Calculated properties

Task: estimate the PBE result for the As5GaIn4(100) surface (Imm2) (thickness t = 8.6 Å).
Answer: E_surf 0.45 J m⁻²

Task: estimate the PBE+D3(BJ) result for the hexagonal close-packed K(0001) surface (thickness t = 11.7 Å) (remark: doubtful: it includes the strain energy of another functional's geometry).
Answer: E_surf 0.14 J m⁻²
When K (bcc, Im-3m) is measured, the mean surface energy is 0.149 J/m².

Task: estimate the PBE result for the chalcopyrite AgGaS2(110) surface (thickness t = 5.9 Å) (remark: doubtful: it includes the strain energy of another functional's geometry).
Answer: E_surf 0.33 J m⁻²

Task: estimate the PBEsol result for the (11-20) surface of InBNSb (R3m) (3.6 Å film).
Answer: E_surf 0.49 J m⁻²

Q: What does RPBE give for the (100) surface of InGa2As3 (I-4m2) (6.2 Å film) (remark: doubtful: it includes the strain energy of another functional's geometry)?
A: The E_surf is 0.47 J m⁻².

Task: estimate the LDA result for the PtSi2Zr(100) surface (Pmn21) (thickness t = 6.1 Å).
Answer: E_surf 1.51 J m⁻²

Q: What does PBE+D3 give for the CdHgSTe(11-20) surface (R3m) (thickness t = 6.6 Å)?
A: The E_surf is 0.38 J m⁻².

Task: estimate the PBEsol result for the BaHfO6SrTi(100) surface (I-4) (thickness t = 11.4 Å).
Answer: E_surf 1.19 J m⁻²

Q: What does PBE+D3(BJ) give for the zinc-blende HgSe(110) surface (thickness t = 8.9 Å) (remark: doubtful: it includes the strain energy of another functional's geometry)?
A: The E_surf is 0.30 J m⁻².

Task: estimate the PBE result for the Al2GaInP4(11-20) surface (R3m) (thickness t = 5.9 Å) (remark: doubtful: it includes the strain energy of another functional's geometry).
Answer: E_surf 0.79 J m⁻²

Task: estimate the PET-OMat-S (machine-learned potential) result for the FeB-type HfSi(100) surface (thickness t = 17.1 Å).
Answer: E_surf 2.29 J m⁻²

Q: What does r2SCAN+rVV10 give for the AsGaNiPd(100) surface (Pmn21) (thickness t = 7.0 Å) (remark: doubtful: it includes the strain energy of another functional's geometry)?
A: The E_surf is 1.48 J m⁻².

Q: What does Stillinger-Weber (force field) give for the Cd2Hg3S3Te3Zn(010) surface (Cm) (thickness t = 19.5 Å)?
A: The E_surf is 0.58 J m⁻².

Task: estimate the SevenNet-0 (machine-learned potential) result for the GeMnSn(100) surface (P4/nmm) (thickness t = 4.3 Å) (remark: not the ground state).
Answer: E_surf 0.53 J m⁻²

Task: estimate the PBEsol result for the B2CoNi(010) surface (Amm2) (thickness t = 5.7 Å).
Answer: E_surf 3.17 J m⁻²

Task: estimate the MEAM (force field) result for the (001) surface of Ti (Fm-3m) (8.2 Å film).
Answer: E_surf 2.17 J m⁻²
In experiments on Ti (phase not stated), the mean surface energy is 1.7 J/m² (high temperature, printed temperature unit doubtful).

Task: estimate the PBEsol result for the CdTe2Zn(11-20) surface (R3m) (thickness t = 8.9 Å).
Answer: E_surf 0.27 J m⁻²

Task: estimate the r²SCAN result for the AuGeSc(11-20) surface (P63mc) (thickness t = 4.4 Å) (remark: doubtful: it includes the strain energy of another functional's geometry).
Answer: E_surf 1.31 J m⁻²

Task: estimate the PBE result for the (11-20) surface of In4AlAs2Sb3 (R3m) (6.8 Å film).
Answer: E_surf 0.42 J m⁻²

Q: What does LDA give for the (001) surface of rutile HfO2 (P42/mnm) (8.0 Å film)?
A: The E_surf is 2.41 J m⁻².

Task: estimate the PBEsol result for the As2Mn2Sr(11-20) surface (P-3m1) (thickness t = 4.0 Å) (remark: not the ground state).
Answer: E_surf 0.89 J m⁻²

Q: What does r²SCAN give for the epsilon-CoSi(001) surface (thickness t = 4.4 Å) (remark: doubtful: it includes the strain energy of another functional's geometry)?
A: The E_surf is 2.05 J m⁻².

Task: estimate the PBEsol result for the (10-10) surface of hcp Ni (P63/mmc) (12.7 Å film).
Answer: E_surf 2.36 J m⁻²
Experiment gives Ni (Fm-3m) a mean surface energy of 1.82 J/m².

Task: estimate the PBE result for the GeNiPdSi(100) surface (Pmn21) (thickness t = 5.2 Å).
Answer: E_surf 1.23 J m⁻²